Simulation summary

Tl3AlGa2S3Se3 (space group Cm); r²SCAN+D3(BJ); avg. NN distance at the Tl site (4 neighbors) 2.654 Å
InTlAlAs3 (space group Cm); r²SCAN; avg. NN distance at the Tl site (4 neighbors) 2.696 Å
In2TlAlSbAs3 (space group Cm); PBEsol; avg. NN distance at the Tl site (4 neighbors) 2.760 Å